When the N-Al pair (N_O–Al_Ge) in rutile germanium(IV) oxide (charge +4, C1 symmetry, local vibrational mode: the 3rd highest of 4 found about its light atoms, mainly a stretch of O-Al) is calculated with RPBE at r2SCAN's lattice (remark: its lab check passed, but had no case like this; the defect has a further local mode, which wasn't calculated; further local modes may be missing), the ω_harm is 931 cm-1. When perovskite-phase KNbO3 ((111)-oriented film, 0% biaxial strain, Cm, a_pc ≤ b_pc ≤ c_pc, single-domain, 0 K, clamped) is calculated with r2SCAN+rVV10 with PBEsol's Born charges and ε∞ (remark: this method missed its lab check; functionals give different space groups; the cell is polar, so this may be a frozen ferroelectric's response), the relative permittivity normal to the film between −1 and +1 MV/cm is 50.5, the induced polarization along the film normal at E = 1 MV/cm (stiffer bias polarity) is 4.17 μC/cm2 and the electrostatic energy density stored at 1 MV/cm in the dielectrically stiffer direction along the film normal is 2.08 J/cm³. When interstitial oxygen in amorphous indium gallium zinc oxide (In:Ga:Zn = 4:1:1) (site in which it sits as a peroxide ion with charge 0, the two O atoms having In neighbours at 2.15, 2.37 Å and at 2.15, 2.28, 2.38 Å respectively, Fermi level at E_CBM, μ_O = ½E_tot(O2)) is calculated with HISS (remark: a learned potential made the glass; not checked against measurements, and a related check on crystals missed; a single hole may be bound too weakly; one site in one model; includes a lasting rearrangement of the glass), the E_f (q = -1) is -0.18 eV. We ran r2SCAN on 6.25 cat% Al-doped polar orthorhombic ZrO2 (Pca21) with charge-compensating vacancies on 1.56% of the oxygen sites and dopants sequentially filling neighboring cation layers perpendicular to the c axis (fully relaxed Zr30Al2O63 supercell) (remark: not checked against measurements) and found that its a lattice parameter is 5.279 angstrom, its cell parameter b is 5.059 angstrom and its cell length c is 5.085 angstrom. When a single S adatom on bare wurtzite ZnO(10-10) is calculated with transition-state theory on HSE06//r2SCAN+rVV10 with r2SCAN+rVV10's prefactor (remark: the same calculation in r2SCAN+rVV10 missed its lab check on barriers; assumes that the spin changes freely along the path), the per-path rate constant for hopping in the direction with the second-lowest barrier at 25 °C is 7.3e-21 s⁻¹, the per-path rate constant for hopping in the direction with the second-lowest barrier at 100 °C is 3.3e-14 s⁻¹, the per-path rate constant for hopping in the direction with the second-lowest barrier at 250 °C is 1.3e-06 s⁻¹ and the per-path rate constant for hopping in the direction with the second-lowest barrier at 400 °C is 0.020 s⁻¹. We ran LAK with a full core hole on r2SCAN geometries on an O atom (neighbours Ga at 1.84 Å (which has 4 O), Ga at 1.90 Å (5 O), Ga at 1.98 Å (6 O)) in non-crystalline In-Ga oxide of metal composition In:Ga = 1:5 (defect-free, melt-quenched sample 1, broadened by 1 eV, energy scale aligned to the experimental peak of ZnO) (remark: such values missed their lab check; a learned potential made the glass) and found that its oxygen K-edge XAS onset (0.25 Mb cross-section threshold) is 532.25 eV, its absorption-weighted mean photon energy ⟨E⟩ at the O K edge from 528 to 548 eV is 539.12 eV, its O K-edge NEXAFS peak position (1st of 3) is 535.3 eV, its absorption peak position E_peak at the O K edge (peak 2 of 3) is 539.7 eV and its O K-edge photoabsorption peak location (no. 3 of 3) is 541.7 eV. We ran DD-PBE0 on HSE06 geometries on the N-F pair (N_O–F_O) in anatase titanium(IV) oxide (charge +1, spin 1/2, about Cs symmetry, nucleus: N with 3 Ti at 2.00 to 2.05 Å, part of the defect and with the most spin) (remark: this charge is never the stable one) and found that its ¹⁴N Fermi contact hyperfine constant is 18.2 MHz, its ¹⁴N dipolar HFCC A_dip (A∥ = A_iso + 2A_dip) is 35.9 MHz, its ¹⁴N nuclear quadrupole coupling constant is 5.64 MHz and its net spin within the atom's Voronoi cell is 0.832 electrons. When the K interstitial (K_i) in Bi3SbTe6 (R-3m, No. 166) (chemically ordered alloy, elemental reservoirs (Δμ_i = 0 for all species)) is calculated with r2SCAN+rVV10 with HSE06 band edges (remark: a lower state may be missing; not converged with the cell's size; not checked against measurements), the midgap formation energy is -0.78 eV and the defect charge state q (E_F at midgap) is 1 e. We ran r2SCAN on HSE06 geometries on Hf on Al's site next to Mg on Al's site in θ-Al2O3 (C2/m) (charge -1, spin 1/2, on the Al site with 6 O at a mean 1.93 Å and the Al site with 6 O at a mean 1.93 Å, about C1 symmetry, nucleus: Al with 6 O at 1.80 to 1.98 Å, 3.06 Å from the atom with the most spin) (remark: the isotropic part lacks core polarization) and found that its isotropic hyperfine parameter a for ²⁷Al is 67.8 MHz and its ²⁷Al dipolar hyperfine coupling b (A_∥ = a_iso + 2b) is 1.70 MHz. When an O atom (neighbours Zn at 1.92 Å (which has 4 O), Zn at 1.97 Å (4 O), Zn at 2.13 Å (4 O), In at 2.17 Å (6 O)) in low-density non-crystalline InGaZnO4 (mass density 5.24 g/cm³) (defect-free, melt-quenched sample 5, broadened by 1 eV, energy scale aligned to the experimental peak of ZnO) is calculated with r2SCAN with half a core hole (remark: not checked against measurements; a learned potential made the glass), the maximum cross-section σ_max of the 1st of 3 O K-edge absorption peaks is 1.16 Mb, the σ_abs at O K-edge peak 2 of 3 is 1.24 Mb and the O K-edge NEXAFS cross section at the 3rd of 3 maxima is 0.65 Mb. When a Zn atom (with a share of the trapped electrons; neighbours O at 1.96 and 2.06 Å; H at 2.23 Å; nearest metal Ga at 2.41 Å; 1.56 Å from the defect) at an O vacancy holding one H (charge -1; as H on metal; the missing O was bonded to 2 Ga and 1 Zn; nearest metals Zn at 1.6 Å, Ga at 1.7 Å, Ga at 1.9 Å, Ga at 3.2 Å and Ga at 3.2 Å) in amorphous InGaZnO_x (In/Ga/Zn molar ratio 1/4/1) is calculated with HSE06 ΔSCF on r2SCAN geometries (remark: not checked against measurements; a learned potential made the glass; metals trap two of the electrons, and in HSE06 such forms are almost never as stable as charge +1; without the cell's charged background, about 0.2 eV higher per unit of positive charge), the Zn 2p chemical shift in binding energy, referenced to the average of all Zn sites in the defect-free film is 0.39 eV. We ran rev-vdW-DF2//r2SCAN+rVV10 on the reaction AsH2C(CH3)3(g) + CH3* → AsHC(CH3)3* + CH4(g) (exchange with a surface group; the molecule's H atom bonds to the surface group's C atom, and the rest of the molecule stays on the surface) at a surface Ga atom on mixed-dimer GaP(001)-(2×4) surface, otherwise clean (an adjacent phosphorus terminated by hydrogen, lateral cell area 2.36 nm²) (remark: not checked against measurements; the barrier may be largely the molecule's release from another site) and found that its reaction barrier with respect to the adsorbed initial state is 1.77 eV, its E(TS) − E(separated reactants) is 0.91 eV and its transition-state energy relative to the adsorbed products is 2.14 eV. When the cleavage of the Si-N bond in Si(OH)2F-NHSiH3 (Si3N4 cluster model) by aqueous F⁻ in the presence of NH4⁺ (explicit solvation by 3 extra waters, 1 molar etchant in preassociated form, associative channel) is calculated with PBE0-D3(BJ)/SMD//B3LYP-D4 (remark: this method missed its lab check; ωB97M-V's Si-N barriers are far below those from measured etch rates), the largest free energy barrier at 25 °C measured from the reactants or any preceding minimum is 27.9 kJ mol⁻¹ and the log₁₀(k_TST/s⁻¹) per bond (25 °C, [preassociated etchant] = 1 M) is 7.9. When water-induced Si–C bond rupture in a low-κ organosilicate modeled as a SiF3-CH3 cluster in aqueous solution (associative pathway in pure water, 6 extra explicit H2O) is calculated with ωB97M-V/SMD//B3LYP-D4 (remark: this method missed its lab check), the ΔE‡_elec(gas) contribution to ΔG‡ (25 °C) is 107.0 kJ mol⁻¹, the solvation part of ΔG_act (continuum model, T = 25 °C) is -12.5 kJ mol⁻¹, the zero-point component ΔE_ZPE of the Gibbs activation energy at 25 °C is -0.4 kJ mol⁻¹, the thermal enthalpy contribution to the Gibbs free energy of activation at 25 °C is -3.6 kJ mol⁻¹ and the entropic contribution (−TΔS‡) to the Gibbs free energy of activation at 25 °C is 54.8 kJ mol⁻¹. When the •Si≡O3 defect near the interface of SiO2 on Si-strained Si0.5Ge0.5(001) (3.6 Å into the amorphous SiO2 from interface 2, total charge 0, reaction: Si• + NH3 → Si-NH2 + H) is calculated with HSE06 (remark: one path at one site in one model; the bonds that change differ from those named; an end point may not be fully relaxed; the products have a lower arrangement; not checked against measurements), the ΔE_FS vs. DB⁰ + NH3(g) is -0.02 eV. We ran r2SCAN+rVV10 on a shorted capacitor of polar (Pca21) Hf0.5Zr0.5O2 (001) on Ti-ended TiN(111) and under RuAl(110) (8 cation planes thick, ordered alloy, rock-salt TiN and CsCl-type RuAl strained to fit the film, abrupt single-domain model, polarization counted from cubic fluorite, polarized away from the top interface, at the interface that the polarization points toward) (remark: not checked against measurements; the film became distorted at an interface; the film reconstructed here) and found that its area-normalised count of contacts from film oxygen to electrode titanium is 22.7 per nm², its min. contact length (film O to electrode Ti) is 2.08 angstrom, its avg. contact length, film O to electrode Ti is 2.18 angstrom, its area-normalised count of contacts from film hafnium to electrode titanium is 12.6 per nm², its min. contact length (film Hf to electrode Ti) is 2.87 angstrom and its avg. contact length, film Hf to electrode Ti is 3.28 angstrom.